First-principles data

With rev-vdW-DF2, we obtain for the Te_S defect (next to 3 Ta) in tantalum molybdenum sulfide TaMoS4 in P-6m2, #187 (1 in every 16 substituted) a density of states within about 0.4 eV of the Fermi level of 0.323 states/eV per atom.
Calculations on the lanthanum palladium iridium germanide La2Pd3IrGe4 in P4mm, #99 with PBE yield a density of states within about 0.4 eV of the Fermi level of 0.589 states/eV per atom.
With PBEsol, we obtain for Pt9GaSn2 in P-3m1 a density of states within about 0.4 eV of the Fermi level of 0.388 states/eV per atom and an energy of mixing from Pt3Ga and Pt3Sn in the Pm-3m structure of -2.470 meV/atom.
With PBE, we obtain for the B_i^0 defect in ruthenium oxide (RuO2) in P42/mnm, #136 (24-site supercell) a density of states within about 0.4 eV of the Fermi level of 0.538 states/eV per atom.
With r2SCAN, we obtain for C substituting for N (site 1 of 3) in Hf3ZrN4 in Pmmm (6.25% C) a density of states within about 0.4 eV of the Fermi level of 0.283 states/eV per atom.
With PBEsol, we obtain for cubic Laves phase CaNi2 a density of states within about 0.4 eV of the Fermi level of 0.792 states/eV per atom.
With PBEsol, we obtain for Al substituting for Cr in Mo3CrN4 in P-3m1 (1 in 4) a density of states within about 0.4 eV of the Fermi level of 0.457 states/eV per atom.
Calculations on HfSTe in P-1, #2 with SCAN yield a density of states within about 0.4 eV of the Fermi level of 0.079 states/eV per atom.
With PBE, we obtain for the C_Ge^0 defect in Si4Ge3C in P-43m, #215 (32-site supercell) a density of states within about 0.4 eV of the Fermi level of 0.111 states/eV per atom.
With PBE, we obtain for the Mg_Ag defect in silver indium ditelluride (AgInTe2) in R3m, #160 (1 in every 7 substituted) a density of states within about 0.4 eV of the Fermi level of 0.212 states/eV per atom.
With LDA (VWN), we obtain for the Co_Ru defect (site 3 of 5) in MoRu4 intermetallic in P-6m2, #187 (Co doping level: 12.5%) a density of states within about 0.4 eV of the Fermi level of 0.993 states/eV per atom, a spin polarisation near the Fermi level of -1.64 % and a largest spin moment on one atom of 1.087 μB.
Calculations on GaAlNAs in R3m, #160 with r2SCAN yield a density of states within about 0.4 eV of the Fermi level of 0.125 states/eV per atom.
Calculations on the Zn_Al defect (site 4 of 4) in ordered AlP0.75Sb0.25 in R3m, #160 (1 in every 16 substituted) with r2SCAN yield a density of states within about 0.4 eV of the Fermi level of 0.069 states/eV per atom.
Calculations on Zn substituting for Cu in Cu in Fm-3m (1 in 27) with PBEsol yield a density of states within about 0.4 eV of the Fermi level of 0.311 states/eV per atom.
Calculations on Sb substituting for Si (next to 2 As and 2 P) in Be2Si2As3P in Pm (1 in 8) with PBEsol yield a density of states within about 0.4 eV of the Fermi level of 0.115 states/eV per atom.
With r2SCAN, we obtain for ordered Hf0.5Zr0.5MoSi in Pmc21, #26 a density of states within about 0.4 eV of the Fermi level of 0.420 states/eV per atom.